Computed values

BHf4NO2 (space group P2/m, No. 10) by PBEsol → DOS within ~0.4 eV of EF 0.290 states/eV per atom, mixing energy relative to Hf2BO and Hf2NO in the R-3m structure -44.99 meV atom⁻¹
AgAl3La (space group I4mm, No. 107), Sn_Al defect (5-fold site), on 1 of 27 sublattice sites by r2SCAN → DOS within ~0.4 eV of EF 0.276 states/eV per atom